Computed values

According to DFT (r2SCAN), LiBrF₄ (space group I4̄) has a static dielectric constant of 5. At the DFT-PBEsol level, MgBeCd₄Se₂Te₄ (space group C2) (+1% uniaxial strain along [010]) (remark: doubtful) shows a static dielectric constant of 11. According to DFT-PBEsol, orthorhombic LaInO3 (space group Pnma) has a static dielectric constant of 26. When it is measured, the static permittivity is 39 (perovskite). According to r²SCAN+D3(BJ)-ATM, ordered MgS₀.₈Te₀.₂ (space group I4̄m2) (-2% biaxial strain in the (001) plane) has a static dielectric constant of 6. At the DFT (r2SCAN) level, Al₄NP₂As (space group Pmm2) (+0.5% uniaxial strain along [001]) (remark: doubtful) shows a static dielectric constant of 11. At the DFT (r2SCAN) level, BaWSe₄ (space group I4₁/amd) (+1% biaxial strain in the (001) plane) shows a static dielectric constant of 10. At the DFT-PBEsol level, MgGePAs (space group I2₁2₁2₁) (on the lattice of MgSnPAs) (remark: doubtful) shows a static dielectric constant of 16. At the DFT (r2SCAN) level, ordered Ga₂Te₂.₅S₀.₅ (space group Cm) shows a static dielectric constant of 9.